DFT results

amorphous SiO2 with 4.1 OH per nm², reaction O-[C3H9Si]* + Ru(EtCp)2 → O-Ru(EtCp)* + [C3H9Si]EtCp (Ru(EtCp)2 = bis(ethylcyclopentadienyl)ruthenium) at a full inhibitor layer of hexamethyldisilazane (bound by SiMe3(NHSiMe3) + H* → SiC3H9* + SiC3H11N; 2.8 per nm²), 1.45 nm² cell by HSE06-D3(BJ)//r2SCAN+rVV10 (remark: not checked against measurements; from a constrained structure, not a true saddle; one patch of a glass that a learned potential made; the slab has a lower form) => ΔE‡ relative to the separated reactants 3.78 eV, activation barrier from the adsorbed state 4.39 eV
amorphous Al2O3 with 7.2 OH per nm², reaction O-H* + MoO2Cl2 → O-MoO2Cl* + HCl at a full inhibitor layer of CF3COOH (bound by CF3COOH + OH* → C2O2F3* + H2O; 3.6 per nm²), 1.11 nm² cell by rev-vdW-DF2//r2SCAN+rVV10 (remark: not checked against measurements; an unconfirmed saddle; one patch of a glass that a learned potential made; the slab has a lower form) => ΔE‡ relative to the separated reactants 0.97 eV, activation barrier from the adsorbed state 1.46 eV